First-principles data

trigonal Ge2SbAsTe5 [#156] by HSE06@PBE (remark: doubtful: the step to a band edge, which was taken from another method's bands, may not hold here) => theoretical bandgap 0.33 eV